First-principles data

crystal, method, remark, bond dissociation energy at 0 K [eV]
dissociation of SbOCl2 into SbCl2 and O in the gas phase, PBE0-D3(BJ)//ωB97X-D3(BJ), not checked against measurements, 2.93
gas-phase dissociation BMe(OH2) → B(OH2) + CH3, PBE0-D3(BJ)//ωB97X-D3(BJ), not checked against measurements, 3.79
dissociation of Nb(O)H3 into NbH3 and O in the gas phase, r2SCAN-D4//ωB97X-D3(BJ), not checked against measurements; a structure keeps a stray imaginary mode, 8.04
cleavage of the SiCl(OH)2–OH bond in gas-phase SiCl(OH)3, PBE0-D3(BJ)//ωB97X-D3(BJ), not checked against measurements, 5.52
dissociation of IrHCl3 into IrCl3 and H in the gas phase, B2GP-PLYP-D3(BJ)//ωB97X-D3(BJ), not checked against measurements, 2.64
gas-phase dissociation GaMe3(NMe3) → GaMe2(NMe3) + CH3, ωB97M-V//ωB97X-D3(BJ), not checked against measurements, 3.38
gas-phase dissociation SnCpMe3 → SnMe3 + Cp, PBE0-D3(BJ)//ωB97X-D3(BJ), not checked against measurements, 2.40
dissociation of PtF3 into PtF2 and F in the gas phase, B2GP-PLYP-D3(BJ)//ωB97X-D3(BJ), not checked against measurements, 2.19